## Mg₂Cd₂S₃Te (R3m), (112̄0)-oriented surface, 6.3 Å film
DFT-PBEsol results
conduction band minimum below the vacuum level: 3.78 eV

## Cu₂SnBr₆, neutral vacancy on the Br sublattice (V(Br)) in a sheet, 36-atom cell
DFT-HSE06 results
conduction band minimum below the vacuum level: 5.53 eV

## USeO5 (P21/m), sheet, 1 layer
HSE06+D3(BJ) results
conduction band minimum below the vacuum level: 3.99 eV

## HgZnSSe (R3m), (112̄0)-oriented surface, 4.0 Å film
DFT-HSE06 results
conduction band minimum below the vacuum level: 3.63 eV

## GaAl₂PSb₂ (Cm), (010)-oriented surface, 6.3 Å film
HSEsol results
conduction band minimum below the vacuum level: 4.82 eV

## NaSnF₂Cl (P2₁/m), (010)-oriented surface, 9.9 Å film
DFT (LDA) results
conduction band minimum below the vacuum level: 2.28 eV

## Cd2Hg3STe4 (Cm), (010) surface, 6.8 Å film
DFT-r2SCAN results
conduction band minimum below the vacuum level: 4.02 eV

## Pb₆Se₅ (C2/m), (010)-oriented surface, 12.6 Å film
HISS results
remark: doubtful: this k-mesh is coarse for a metal
conduction band minimum below the vacuum level: 4.05 eV